Simulation summary

## gallium phosphide (GaP), Os-on-Ga substitution, net magnetization 1 μB (q = 0), 2 μB (q = -1)
DFT-r2SCAN results
remark: the spin is unsure; such values missed their lab check
emission FWHM at 0 K for electron capture in charge state 0: 0.14 eV
full width at half maximum of the emission band at 0 K for hole capture at charge -1: 0.14 eV

## gallium nitride (GaN), complex of a S-on-N substitution and a F-on-N substitution, net magnetization 1 μB (q = +2), 0 μB (q = +1)
HISS results
remark: one charge is never the lowest (negative U); the pair isn't bound at some charges; such values missed their lab check
emission FWHM at 0 K for electron capture in charge state +2: 0.44 eV
full width at half maximum of the emission band at 0 K for hole capture at charge +1: 0.45 eV

## 4H-silicon carbide, complex of a Cl-on-C substitution and an As-on-Si substitution, hexagonal-site C plus hexagonal-site Si, spin moment 1 μB at q = +1, 0 μB at q = 0
HISS results
remark: depends on the cell's size; such values missed their lab check
full width at half maximum of the emission band at 0 K for hole capture at charge 0: 0.52 eV

## magnesium oxide (MgO), Re-on-Mg substitution, net magnetization 1 μB (q = +4), 2 μB (q = +3)
DD-r²SCAN results
remark: an unsure charge correction; such values missed their lab check
emission FWHM at 0 K for electron capture in charge state +4: 0.75 eV

## baddeleyite-type hafnium oxide, complex of Cu at an interstitial site and a La-on-Hf substitution, total magnetic moment 0 μB for q = 0 and 1 μB for q = -1, metastable configuration at q = 0
DFT-HSE06 results
remark: one charge is never the lowest (negative U); the host also self-traps holes; such values missed their lab check
full width at half maximum of the emission band at 0 K for hole capture at charge -1: 0.55 eV

## silicon (Si), complex of C at an interstitial site and Pt on a lattice site, total magnetic moment 1 μB for q = +1 and 0 μB for q = 0, metastable configuration at q = 0
DD-r²SCAN results
remark: the same atoms are lower as another defect; a lower electronic state was found; such values missed their lab check
emission FWHM at 0 K for electron capture in charge state +1: 0.11 eV
full width at half maximum of the emission band at 0 K for hole capture at charge 0: 0.11 eV

## C in Fd-3m, Mg on C's site next to interstitial H, net spin 2 μB at charge +1 and 1 μB at charge 0
DD-r²SCAN results
remark: such values missed their lab check
emission FWHM at 0 K for electron capture in charge state +1: 0.28 eV
full width at half maximum of the emission band at 0 K for hole capture at charge 0: 0.25 eV

## ordered Hf0.5Zr0.5O2 in Pc, No. 7, complex of H at an interstitial site and a F-on-O substitution, at an O site coordinated by 1 Hf and 2 Zr (mean distance 2.11 Å), magnetic moment 0 μB in charge state +2 and 1 μB in charge state +1
DFT-r2SCAN results
remark: one charge is never the lowest (negative U); the pair isn't bound at some charges; the host also self-traps holes; such values missed their lab check
full width at half maximum of the emission band at 0 K for hole capture at charge +1: 0.55 eV

## beta-silicon nitride in P6_3/m, No. 176, complex of H at an interstitial site and H at an interstitial site, total magnetic moment 1 μB for q = -1 and 0 μB for q = -2, metastable configuration at q = -1
DFT-HSE06 results
remark: one charge is never the lowest (negative U); the pair isn't bound at some charges; such values missed their lab check
emission FWHM at 0 K for electron capture in charge state -1: 0.92 eV
full width at half maximum of the emission band at 0 K for hole capture at charge -2: 0.55 eV

## sinoite (disilicon dinitride oxide), Sb-on-Si substitution, net magnetization 1 μB (q = 0), 0 μB (q = -1)
DFT-HSE06 results
remark: such values missed their lab check
emission FWHM at 0 K for electron capture in charge state 0: 0.58 eV
full width at half maximum of the emission band at 0 K for hole capture at charge -1: 0.57 eV

## α-alumina in R-3c, No. 167, complex of a missing O atom and a La-on-Al substitution, net magnetization 1 μB (q = +3), 0 μB (q = +2)
DD-r²SCAN results
remark: such values missed their lab check
emission FWHM at 0 K for electron capture in charge state +3: 0.82 eV